Relaxed structures from a DFT study of interstitial C near the interface of SiO2 on the polar faces of 4H-SiC (model 3)

They can include metastable forms and reference structures, such as a clean host or a free molecule. Learned potentials proposed many of the starting structures, and made any amorphous part.

A periodic cell (C183H16O124Si238, charge -2), relaxed in HSE06:
561
Lattice="10.6704 11.089 0 -11.524 11.089 0 -0.2774 0.1456 26.3739" pbc="T T T"
C 4.12 4.496 0.636
C 3.262 7.478 0.605
C 3.67 15.585 0.639
C -1.016 2.983 0.736
C -5.625 9.637 0.723
C 5.49 9.636 0.696
C -3.511 11.862 0.694
C 7.576 11.868 0.656
C 4.581 12.612 0.716
C -1.406 14.098 0.75
C -4.388 14.854 0.71
C 6.69 14.863 0.686
C -0.81 22.115 0.705
C 1.142 5.263 0.752
C -1.817 5.955 0.822
C -4.815 6.712 0.789
C 6.305 6.703 0.789
C 0.308 8.173 0.809
C -2.623 8.96 0.838
C 8.51 8.965 0.829
C -8.647 10.443 0.844
C 2.389 10.405 0.835
C -0.418 11.133 0.765
C -6.478 12.625 0.771
C 1.507 13.258 0.753
C 0.736 16.298 0.771
C -2.219 17.064 0.803
C 2.847 18.58 0.761
C -0.02 19.258 0.804
C 2.055 2.232 0.892
Si 0.753 3.467 1.145
Si 9.357 12.303 1.214
Si 3.267 13.845 1.242
Si -2.259 4.221 1.344
Si 2.846 5.73 1.284
Si -6.126 7.935 1.348
Si 4.997 7.932 1.318
Si -6.907 10.896 1.343
Si 4.167 10.881 1.288
Si -1.776 12.347 1.285
Si -4.784 13.114 1.346
Si 6.298 13.119 1.307
Si -7.788 13.854 1.33
Si -2.675 15.339 1.338
Si -5.686 16.066 1.327
Si 5.396 16.071 1.314
Si 2.438 16.854 1.323
Si -0.121 6.451 1.394
Si -3.096 7.187 1.372
Si 2.01 8.651 1.379
Si -0.9 9.436 1.415
Si -3.957 10.166 1.385
Si 7.168 10.177 1.365
Si 0.292 14.584 1.351
Si -0.506 17.556 1.363
Si -3.499 18.288 1.362
Si -9.9 11.653 1.503
Si 1.64 19.766 1.455
Si -1.285 20.486 1.462
Si 1.178 11.625 1.626
C 0.711 3.528 3.218
C -2.261 4.235 3.235
C 2.875 5.73 3.194
C 4.999 7.937 3.213
C 7.157 10.159 3.241
C -6.925 10.895 3.247
C 4.155 10.883 3.204
C 9.3 12.345 3.17
C -1.804 12.365 3.213
C -4.792 13.116 3.234
C 6.29 13.108 3.2
C 3.281 13.846 3.176
C -7.782 13.86 3.235
C 0.314 14.585 3.245
C -2.669 15.332 3.233
C -5.669 16.068 3.219
C 5.417 16.069 3.211
C 2.445 16.814 3.231
C -3.511 18.303 3.248
C -0.114 6.465 3.275
C -3.095 7.21 3.256
C -6.084 7.944 3.253
C -9.053 8.707 3.329
C 2.027 8.664 3.268
C -0.939 9.424 3.295
C -3.943 10.161 3.264
C -0.522 17.556 3.261
C -1.353 20.499 3.323
C -9.923 11.647 3.355
C 1.175 11.628 3.419
Si 2.417 3.993 3.817
Si -3.534 5.467 3.848
Si 4.571 6.208 3.841
Si 6.716 8.431 3.85
Si 5.866 11.385 3.84
Si 8.016 13.586 3.818
Si 5 14.343 3.819
Si 2.023 15.091 3.846
Si -3.954 16.566 3.847
Si 0.313 1.818 3.856
Si -0.536 4.726 3.86
Si 1.597 6.937 3.875
Si -1.385 7.692 3.889
Si -4.382 8.43 3.873
Si -7.347 9.179 3.9
Si 3.731 9.165 3.863
Si -10.332 9.925 3.949
Si 0.753 9.881 3.946
Si -2.232 10.652 3.88
Si 8.877 10.653 3.866
Si -5.226 11.392 3.872
Si -8.205 12.141 3.882
Si 2.907 12.135 3.886
Si -0.126 12.881 3.91
Si -3.086 13.603 3.851
Si -6.088 14.346 3.855
Si -0.958 15.833 3.864
Si 4.149 17.308 3.854
Si 1.183 18.053 3.886
Si -1.8 18.78 3.896
C 2.453 4.003 5.739
C -3.529 5.474 5.747
C 4.581 6.215 5.74
C 6.715 8.427 5.747
C 5.867 11.381 5.739
C 8.006 13.596 5.729
C -6.078 14.348 5.75
C 5.009 14.342 5.724
C 2.029 15.085 5.749
C -3.949 16.565 5.746
C 0.313 1.789 5.769
C -0.54 4.747 5.767
C 1.604 6.951 5.771
C -1.386 7.698 5.782
C -4.376 8.43 5.767
C -7.355 9.178 5.791
C 3.732 9.171 5.761
C 0.753 9.899 5.822
C -2.233 10.649 5.775
C 8.861 10.648 5.764
C -5.223 11.387 5.765
C -8.206 12.134 5.779
C 2.895 12.131 5.775
C -0.111 12.875 5.793
C -3.086 13.604 5.75
C -0.952 15.831 5.763
C 4.156 17.305 5.752
C 1.179 18.047 5.781
C -1.809 18.782 5.785
C 0.326 21.004 5.829
Si 6.296 13.109 6.34
Si 0.747 3.514 6.369
Si -2.239 4.241 6.351
Si 2.879 5.716 6.373
Si -0.104 6.463 6.388
Si -3.094 7.198 6.374
Si -6.084 7.937 6.384
Si 5.008 7.934 6.37
Si 2.034 8.666 6.408
Si -0.961 9.414 6.414
Si -3.944 10.15 6.381
Si 7.153 10.149 6.364
Si -6.932 10.901 6.391
Si 4.167 10.892 6.378
Si 1.179 11.639 6.402
Si -9.924 11.653 6.399
Si -1.814 12.373 6.387
Si 9.288 12.375 6.369
Si -4.8 13.114 6.362
Si -7.793 13.865 6.364
Si 3.311 13.86 6.369
Si 0.327 14.602 6.387
Si -2.661 15.335 6.359
Si -5.661 16.074 6.357
Si 5.433 16.07 6.352
Si 2.455 16.812 6.379
Si -0.524 17.557 6.393
Si -3.52 18.29 6.37
Si 1.608 19.77 6.412
Si -1.384 20.509 6.408
C -2.23 4.244 8.24
C -4.802 13.108 8.245
C 6.292 13.105 8.229
C -2.653 15.338 8.243
C -5.663 16.077 8.245
C 5.434 16.071 8.241
C 0.758 3.513 8.271
C 2.88 5.724 8.268
C -0.092 6.476 8.283
C -3.084 7.2 8.259
C -6.088 7.932 8.272
C 5.007 7.933 8.262
C 2.032 8.674 8.301
C -0.954 9.419 8.308
C -3.94 10.14 8.269
C 7.154 10.139 8.256
C -6.936 10.896 8.274
C 4.16 10.89 8.264
C -9.923 11.648 8.301
C 1.176 11.641 8.3
C -1.809 12.368 8.265
C 9.288 12.368 8.253
C -7.793 13.862 8.253
C 3.305 13.858 8.252
C 0.332 14.601 8.278
C 2.453 16.812 8.271
C -0.519 17.564 8.285
C -3.514 18.293 8.255
C 1.605 19.767 8.305
C -1.383 20.51 8.303
Si -4.369 14.843 8.835
Si 6.728 14.838 8.829
Si 2.037 2.285 8.914
Si -0.951 3.001 8.866
Si 4.149 4.489 8.884
Si 1.178 5.237 8.906
Si -1.798 5.975 8.877
Si -4.79 6.709 8.867
Si 6.306 6.713 8.866
Si 3.304 7.437 8.918
Si 0.328 8.194 8.944
Si -2.655 8.913 8.921
Si -5.655 9.659 8.885
Si 5.444 9.657 8.879
Si -8.643 10.407 8.913
Si 2.457 10.4 8.913
Si -0.536 11.145 8.93
Si 10.561 11.149 8.924
Si -3.516 11.87 8.865
Si 7.582 11.87 8.852
Si -6.523 12.628 8.872
Si 4.577 12.623 8.865
Si 1.612 13.37 8.915
Si -1.379 14.092 8.873
Si 3.724 15.576 8.883
Si 0.751 16.327 8.909
Si -2.227 17.069 8.877
Si 2.877 18.528 8.919
Si -0.1 19.287 8.941
Si -3.082 20.005 8.915
C -0.949 2.991 10.748
C -3.936 3.752 10.694
C -4.779 6.713 10.744
C -3.521 11.857 10.736
C 7.576 11.857 10.727
C -4.362 14.844 10.698
C -5.208 17.805 10.743
C -0.116 0.066 10.838
C 4.143 4.49 10.779
C 1.175 5.242 10.809
C -1.778 5.982 10.764
C 3.297 7.433 10.83
C -2.642 8.903 10.835
C 5.442 9.65 10.765
C -5.655 9.651 10.77
C -8.643 10.409 10.809
C 2.455 10.406 10.81
C -0.542 11.154 10.841
C -6.532 12.626 10.756
C 4.566 12.622 10.75
C -9.48 13.38 10.825
C 1.617 13.378 10.825
C -1.377 14.08 10.753
C 3.718 15.575 10.774
C 0.747 16.33 10.807
C -2.209 17.072 10.761
C 2.87 18.521 10.828
C -3.069 19.994 10.831
C 0.336 8.211 10.866
C -0.092 19.3 10.862
Si -2.216 4.245 11.299
Si -5.223 4.983 11.293
Si -4.804 13.111 11.275
Si 6.295 13.108 11.271
Si -2.644 15.336 11.302
Si -5.652 16.075 11.295
Si 0.737 3.517 11.402
Si -3.074 7.156 11.429
Si -6.075 7.919 11.379
Si 5.022 7.92 11.381
Si -3.944 10.138 11.381
Si 7.154 10.139 11.378
Si -6.927 10.893 11.385
Si 4.173 10.892 11.384
Si 1.179 11.649 11.431
Si -9.919 11.651 11.43
Si -1.859 12.382 11.423
Si 9.238 12.382 11.417
Si 0.31 14.606 11.403
Si -0.518 17.567 11.449
Si -3.502 18.248 11.428
Si 2.87 5.703 11.468
Si -0.087 6.479 11.457
Si -9.048 8.7 11.48
Si 2.05 8.698 11.487
Si -0.949 9.438 11.51
Si -7.765 13.87 11.462
Si 3.334 13.868 11.459
Si 2.444 16.789 11.459
Si -1.375 20.528 11.507
C -2.188 4.259 13.121
C -5.241 4.99 13.107
C -4.809 13.089 13.084
C 6.289 13.088 13.08
C -2.615 15.348 13.124
C -5.668 16.081 13.109
C 0.709 3.524 13.283
C -6.068 7.885 13.251
C 5.03 7.885 13.254
C -3.956 10.112 13.255
C 7.142 10.113 13.254
C -6.906 10.887 13.27
C 4.195 10.888 13.27
C -9.917 11.684 13.313
C 1.181 11.684 13.313
C -1.915 12.395 13.348
C 9.182 12.395 13.345
C 0.281 14.613 13.284
C 2.864 5.681 13.429
C -0.06 6.493 13.378
C -3.069 7.108 13.354
C -9.013 8.727 13.412
C 2.084 8.728 13.425
C -7.727 13.877 13.441
C 3.37 13.875 13.44
C 2.438 16.764 13.41
C -0.493 17.579 13.362
C -3.496 18.198 13.353
C -0.942 9.465 13.471
C -1.366 20.554 13.469
Si 0.239 1.801 13.828
Si -2.815 2.66 13.842
Si 4.634 6.143 13.848
Si -4.356 8.354 13.828
Si 6.743 8.355 13.828
Si -5.198 11.426 13.764
Si 5.903 11.428 13.766
Si -0.188 12.89 13.829
Si -3.243 13.749 13.845
Si 4.203 17.233 13.838
Si -0.583 4.766 13.878
Si -3.561 5.267 13.862
Si -7.239 9.163 13.95
Si -8.163 12.12 13.906
Si 2.935 12.118 13.905
Si -5.875 14.395 13.873
Si 5.223 14.395 13.871
Si -1.011 15.856 13.88
Si -3.988 16.358 13.864
Si 2.389 3.917 14.029
Si 1.652 7.002 14.03
Si -1.383 7.687 14.004
Si 3.861 9.166 13.954
Si -2.319 10.665 13.988
Si 8.78 10.665 13.986
Si 1.962 15.006 14.025
Si 1.22 18.084 13.99
Si -1.807 18.777 13.999
Si -10.285 9.998 14.056
Si 0.807 10 14.056
C -3.935 3.734 15.084
C -4.362 14.825 15.087
O 0.089 1.871 15.44
O -6.254 5.951 15.448
O -5.066 11.651 15.379
O 6.042 11.657 15.382
O -0.333 12.96 15.441
O -0.884 4.837 15.51
O 4.861 5.945 15.457
H -1.402 7.658 15.486
O -4.384 8.254 15.452
O 6.717 8.253 15.453
O -8.099 11.946 15.528
O 2.996 11.936 15.528
O -1.31 15.935 15.514
H -1.822 18.742 15.481
O -6.861 9.138 15.581
O 4.242 9.144 15.583
O -2.636 10.678 15.622
O 8.467 10.676 15.621
O 1.329 18.26 15.618
O 2.049 3.635 15.66
O 1.777 7.203 15.668
O -10.068 10.249 15.7
O 1.011 10.254 15.7
O 1.623 14.728 15.658
H -3.932 3.729 16.169
H -4.359 14.819 16.171
Si -3.981 11.103 16.442
Si 7.125 11.103 16.445
Si 1.014 2.647 16.503
Si -5.538 8.742 16.474
Si 5.564 8.742 16.475
Si 0.588 13.742 16.503
Si -9.115 11.263 16.583
Si 1.97 11.263 16.578
Si 4.284 17.139 17.043
Si -0.571 4.885 17.093
Si 4.726 6.043 17.052
Si -1.001 15.978 17.1
Si 1.878 6.758 17.221
Si 1.434 17.855 17.169
O -4.791 9.948 17.259
O 6.311 9.948 17.26
O -9.822 12.537 17.318
O 1.28 12.542 17.318
O 0.006 3.428 17.496
O 0.612 5.862 17.488
O 3.194 5.879 17.473
O -5.861 7.524 17.483
O 5.232 7.527 17.486
O -3.6 12.282 17.456
O 7.517 12.27 17.471
O -0.426 14.516 17.495
O 0.191 16.944 17.493
O 2.753 16.997 17.47
O 5.064 15.924 17.734
O 2.721 10.528 17.788
O -8.346 10.558 17.797
O -6 15.936 17.759
O -1.749 5.497 18.021
O -2.173 16.59 18.038
O 1.366 19.036 18.251
O 1.842 7.843 18.416
Si -3.895 12.756 18.951
Si 7.195 12.766 18.955
O -4.444 14.275 18.979
O 6.61 14.27 18.954
Si -5.765 15.188 19.171
Si 5.295 15.188 19.151
Si -1.445 6.27 19.443
O -0.569 7.651 19.413
Si -8.47 10.535 19.413
Si 2.591 10.53 19.402
O -0.976 18.739 19.41
Si -1.871 17.373 19.459
O -7.017 14.26 19.602
O 4.048 14.255 19.585
Si 0.543 19.302 19.631
Si 0.927 8.219 19.715
O -4.991 11.8 19.67
O 6.121 11.782 19.674
O -9.885 9.818 19.825
O 1.169 9.83 19.813
O -2.504 12.657 19.772
O 8.573 12.744 19.801
O -7.202 9.636 19.887
O 3.845 9.623 19.9
O -2.892 6.666 20.004
O -8.434 12.035 20.036
O 2.637 12.03 20.016
O -3.322 17.808 20.005
O -5.124 5.245 20.251
O -5.509 16.324 20.282
O -0.649 5.188 20.357
O -1.113 16.274 20.388
O -5.123 7.904 20.484
O 5.889 7.878 20.509
Si -7.668 13.284 20.735
Si 3.408 13.275 20.718
Si -4.306 6.54 20.761
Si -4.733 17.652 20.769
O 1.137 18.58 20.933
Si 4.788 8.948 21.03
Si -6.248 8.951 21.009
O 1.374 7.644 21.169
Si -5.235 11.728 21.284
Si 5.85 11.715 21.282
Si -2.435 12.722 21.384
Si 8.612 12.839 21.412
O 4.577 12.633 21.635
O -5.463 10.191 21.718
O 5.594 10.181 21.723
O -6.5 12.649 21.659
O 2.466 14.141 21.682
O -8.61 14.17 21.687
O -1.69 3.25 21.838
Si -0.728 4.544 21.839
O -1.926 14.172 21.809
Si -1.118 15.562 21.839
O -7.175 8.113 21.996
O 3.82 8.153 22.037
O -1.481 11.588 22.011
O 9.654 11.797 22.048
O -3.928 12.406 21.95
O 7.141 12.404 21.966
O 2.807 5.716 22.063
O 2.494 16.774 22.116
Si 2.13 18.362 22.207
O -4.002 6.268 22.327
Si 2.484 7.285 22.298
O -4.424 17.436 22.342
O 0.708 4.178 22.439
O 0.331 15.324 22.469
Si 2.313 4.268 22.603
Si 1.942 15.348 22.626
O -1.432 5.651 22.769
O -1.931 16.538 22.808
O -2.424 9.505 23.299
O 8.593 9.71 23.28
Si -2.872 5.914 23.423
Si -3.296 17.065 23.43
Si -1.688 10.941 23.476
Si 9.42 11.099 23.485
O 1.459 18.858 23.569
O 2.03 7.584 23.856
O -11.314 10.898 24.104
O 2.754 4.181 24.156
O -0.219 10.988 24.155
O 2.397 15.143 24.175
O -2.855 18.387 24.222
O -3.215 4.69 24.396
O -2.691 7.181 24.383
O -2.629 11.798 24.448
O 8.498 12.025 24.441
Si -3.498 19.826 24.435
O -4.826 8.659 24.509
Si -3.215 8.682 24.457
O -3.817 16.039 24.534
O 6.431 8.563 24.589
O 3.947 9.083 24.704
O 5.936 11.046 24.656
O -5.299 11.121 24.741
O -4.358 13.519 24.699
O 6.372 13.49 24.72
O -6.256 15.181 24.655
O 4.905 15.679 24.67
O 4.065 6.376 24.787
O -7.386 9.156 24.814
O 3.039 17.572 24.872
H -0.441 19.121 24.967
Si 3.903 4.789 25.138
Si 3.163 7.702 25.073
Si 3.387 16.039 25.146
Si 5.367 9.64 25.224
Si -5.921 9.671 25.232
Si -4.031 12.04 25.219
Si 7.061 12.11 25.186
Si -4.776 14.956 25.236
Si 6.279 15.017 25.202
Si 2.148 19.024 25.154
Si -10.764 10.434 25.554
Si 0.349 11.467 25.582
O 0.895 13.039 25.727
C 0.167 19.66 25.695
O -2.665 9.359 25.809
O 8.549 9.383 25.813
O 1.708 10.547 25.803
O -9.224 10.986 25.828
H -1.306 3.167 26.013
H 0.827 5.467 26.03
H 4.305 12.742 25.993
H -6.794 12.755 26.048
H -1.651 14.271 26.026
H 0.426 16.438 26.046
O 1.154 2.876 26.058
H -2.061 6.12 26.107
H 6.043 6.842 26.07
H -5.103 6.879 26.067
H 0.026 8.32 26.086
H -2.477 17.223 26.087
